phosphorus-doped oxide (PSG) with 1 P per 8 Si (Si32P4O74 cell), one Cl2 molecule, one amorphous cell, at the diffusion path's bottleneck, nearest atom 2.1 Å from its center in the gas-free matrix, minimum penetrant–matrix distance Cl–O 2.73 Å / PBE0-D3(BJ) on r2SCAN+rVV10 geometries (remark: not checked against measurements; the glass is a bond-switching model; what the saddle joins is unconfirmed; the top is approximate, as no saddle converged) / energy barrier for permeation from the gas phase to the highest saddle point on the most favourable path through the glass: 1.14 eV / migration barrier from the lowest-energy site to the highest saddle point on the most favorable path through the glass: 1.58 eV
InGaZnO4 [P2/m], interstitial F, Ga and Zn ordered in rows, charge 0, spin 1/2, about Cs symmetry, nucleus: F with 2 Zn at 1.93 Å and 1 Ga at 2.03 Å, part of the defect, 2.31 Å from the atom with the most spin / r2SCAN on HSE06 geometries (remark: in a test radical the isotropic part was over 25% off the all-electron value) / ¹⁹F isotropic hfc constant: 99.9 MHz / axial component b of the fluorine-19 hyperfine interaction (A∥ = a_iso + 2b): 65.7 MHz
Cl⁻ formation from gaseous IrH2Cl2 by electron-induced ion-pair dissociation, leaving IrH2Cl⁺ / CCSD(T)//ωB97X-D3(BJ) (remark: not checked against measurements) / thermochemical threshold at 0 K: 8.94 eV
WSi2 [I4/mmm], Pt migration by the vacancy mechanism, on W's site, paired with a vacancy of W / RPBE on r2SCAN geometries (remark: not checked against measurements; an upper bound; activation energies built on it missed their lab check) / migration barrier within the (001) plane: 6.24 eV / upper bound on the 3D migration barrier: 7.12 eV / highest transition-state energy among the impurity hops, referenced to the ground-state impurity–vacancy complex: 2.79 eV
single gas-phase pair of neutral V and Te atoms, head-on impact, CM-frame energies, lowest electronic state obtained / scalar-relativistic LDA (remark: not checked against measurements) / apsis of the collision at 1 eV: 1.810 Å / apsis of the collision at 3 eV: 1.747 Å / apsis of the collision at 10 eV: 1.605 Å / apsis of the collision at 30 eV: 1.395 Å / apsis of the collision at 100 eV: 1.122 Å / apsis of the collision at 300 eV: 0.859 Å
clean 2×1-reconstructed Si(001) surface with one Ge impurity just beneath the reaction site, reaction GeH4(g) → GeH3* + H* (dissociative adsorption) at the two atoms of one dimer (bare Si and bare Si), 2.36 nm² slab cell / rev-vdW-DF2//r2SCAN+rVV10 (remark: not checked against measurements) / adsorption energy before reaction (negative if bound): -0.41 eV / energy of the product relative to the separated reactants: -2.18 eV
Si–O bond scission in Si(CH3)(OH)2–OSiH3 (low-k SiCOH cluster model) by H3PO4 together with H3O⁺ in water, with 3 extra water molecules treated explicitly, 1 mol L⁻¹ preassembled etchant, via an associative pathway / ωB97M-V/C-PCM//B3LYP-D4 (remark: this method missed its lab check) / reactant-complex free energy at 25 °C, referenced to the free reactants: 9.1 kJ/mol / Gibbs energy of activation for TS1 measured from the separated reactants (Si-O formation and H transfer, 25 °C): 82.8 kJ/mol / Gibbs energy of the addition intermediate at 25 °C measured from the isolated reactants: 78.9 kJ/mol / free-energy change from the separated reactants to the second transition state (Si–O bond scission accompanied by hydrogen transfer) at 25 °C: 77.6 kJ/mol / product-complex free energy at 25 °C, referenced to the free reactants: 33.8 kJ/mol
the gas-phase dissociative ionization e⁻ + GeCpCl3 → GeCpCl2 + Cl⁺ + 2 e⁻ / B2GP-PLYP-D3(BJ)//ωB97X-D3(BJ) (remark: not checked against measurements) / thermochemical threshold at 0 K: 16.83 eV
h-BN-like ZnO with 50% Mg substitution on the cation sublattice, layers constrained to be planar, in-plane cell vectors of the wurtzite phase's (0001) plane scaled by -3% biaxial strain, one special quasi-random Zn24Mg24O48 cell / LDA (remark: not checked against measurements) / unit-cell parameter a: 3.119 Å / lattice constant c: 5.239 Å
surface decomposition of MoOBr* to MoBr* + O* on the Si termination of tetragonal-phase MoSi2(112) / RPBE//rev-vdW-DF2 (remark: this method puts whole depositions too far uphill) / ΔE_rxn (species adsorbed separately): -0.03 eV
RuAl [Pm-3m], He migration by the interstitial mechanism, at the highest saddle for diffusion in three dimensions, He next to 1 Ru and 2 Al / r²SCAN / d_min(He-Ru): 1.66 Å / d_min(He-Al): 1.97 Å / distance between the He atom and the closest Ru site of the perfect lattice: 1.36 Å / He hop length: 2.11 Å
reaction H2* + I* → HI* + H* on Si-terminated Mo3Si(110) / rev-vdW-DF2 (remark: not checked against measurements) / ΔE_rxn (species adsorbed separately): 1.18 eV
elemental silicon (Si) [Fd-3m], ordered alloy with In on 1 of 16 Si sites, neutral Si15In supercell, space group F-43m, (111)[11-2] shear, all other stress components relaxed / r²SCAN (remark: on a k-mesh that may miss the band edges) / calculated E_g at a shear strain of 38.5% (highest filled to lowest empty state, 0 if the solute contributes carriers): 0.00 eV / calculated E_g at a shear strain of 42% (highest filled to lowest empty state, 0 if the solute contributes carriers): 0.00 eV
aqueous [SnF2(OH)2(H2O)2], octahedral, singlet / B3LYP-D4/C-PCM with no outer waters / maximum harmonic vibrational wavenumber: 3793 cm⁻¹
one K atom on free-standing monolayer 1T-SnS2 with one S vacancy in the upper face / HSE06+rVV10 on r2SCAN+rVV10 geometries (remark: the same calculation in r2SCAN+rVV10 missed its lab check) / binding energy at the most stable site, relative to the free atom (positive = bound): 2.98 eV / relative energy of the permeation transition state (reference: isolated atom): -0.47 eV / energy relative to an adatom on the pristine sheet at its deepest site: -0.41 eV / transition-state energy for passing through the sheet, relative to an adatom on the pristine sheet: 2.10 eV
unpassivated, adsorbate-free Si(001) surface, 2×1, reaction As (second layer) + Si (top layer) → As (top layer) + Si (second layer) (direct exchange between the top two layers; the two bonded atoms swap places directly, with no adatom or vacancy to help), 2.36 nm² slab cell / HSE06-D3(BJ)//r2SCAN+rVV10 (remark: not checked against measurements; a bare dimer is flat rather than buckled in some state; its electronic state is in doubt) / reaction energy ΔE: -0.95 eV